Simulation summary

## monoclinic hafnium oxide (P21/c), carbon-tungsten pair (C_O–W_Hf)
HSE06 results
remark: C_O–W_Hf can rearrange into a lower defect
association energy (Fermi energy at mid-gap, positive = bound): 2.93 eV
association energy (neutral defects, positive = bound): 3.83 eV